1. Ba2TiS2Te2 in I4/mmm: PET-OMat-S (machine-learned potential) bulk modulus 41 GPa
2. ordered In0.75Al0.25Sb0.25As0.75 in R3m: PBEsol bulk modulus 55 GPa
3. MgTiAuAg in F-43m: rVV10 bulk modulus 103 GPa
4. In2GaAlSb4 in P-4m2: LDA bulk modulus 51 GPa
5. Sc3Ir3Co3AlIn2 in Imm2: PET-OMat-S (machine-learned potential) bulk modulus 157 GPa
6. SrPdCuGe2 in I-4m2: PBEsol bulk modulus 86 GPa
7. Y2In2GaN5 in R-3m: PBEsol bulk modulus 178 GPa
8. ordered GeTe0.25Se1.75 in P3m1: MACE-MPA-0 (machine-learned potential) bulk modulus 23 GPa
9. BeZnI2Br2 in C2: SevenNet-l3i5+D3(BJ) (machine-learned potential) bulk modulus 10 GPa
10. RbAuSeS in Pmc2_1: SevenNet-l3i5 (machine-learned potential) bulk modulus 20 GPa
11. Gd3Sc3TeO12 in R3: PBEsol bulk modulus 152 GPa
12. GaAlB3N5 in R3m: PBEsol bulk modulus 271 GPa